Calculated properties

Within r2SCAN meta-GGA, the (110) facet of SrN2 (I4/mmm) (terminated by SrN2 over SrN2) is found to have a surface energy per unit area of 0.5 J/m2.
The (110) facet of PrSiP3 (Pna2_1) (terminated by Pr over P, Pr, SiP, SiP2, P, Si, 4 P, P and PrP2) was studied in r2SCAN meta-GGA, where its surface energy per unit area equals 0.7 J/m2.
The (101) facet of Sr2RhO3 (Immm) (terminated by Sr over O) was studied in r2SCAN meta-GGA, where its surface energy per unit area equals 1.2 J/m2.
Within r2SCAN meta-GGA, the (001) facet of Hf(SeO3)2 (P2_1/c) (terminated by Se (out of SeO) over O, O (out of SeO) and O) is found to have a surface energy per unit area of 0.3 J/m2.
Within r2SCAN meta-GGA, the (011) surface of LaNi2Al5 (Immm) (ending in half a plane of La over Al) is found to have a surface energy per unit area of 1.7 J/m2.
The (0001) facet of La2O2Se (P-3m1) (terminated by O over La) was studied in r2SCAN meta-GGA, where its surface energy per unit area equals 0.9 J/m2.
Within r2SCAN meta-GGA, the (11-2) facet of Y5Nb2O12 (C2/m) (terminated by O over NbO4, O and 2 Y) is found to have a surface energy per unit area of 0.9 J/m2.
Within r²SCAN+rVV10, the (20-1) facet of Ba3Zn2P4 (C2/m) (terminated by half a layer of Ba over P) is found to have a surface energy per unit area of 0.7 J/m2.
Within r2SCAN meta-GGA, the (001) facet of layered perovskite Ca2Nb2O7 (P2_1) (terminated by CaO over O) is found to have a surface energy per unit area of 0.5 J/m2.
Within r2SCAN meta-GGA, the (10-10) surface of Y8CoIn3 (P63mc) (ending in 2 Y over Y) is found to have a surface energy per unit area of 1.2 J/m2.
The (10-11) surface of ZnNiO2 (R-3m) (ending in half a plane of Zn over O) was studied in r²SCAN+U, where its surface energy per unit area equals 1.7 J/m2.
Within r2SCAN meta-GGA, the (110) facet of YRh3C (Pm-3m) (terminated by half a layer of Rh over YRhC) is found to have a surface energy per unit area of 2.0 J/m2.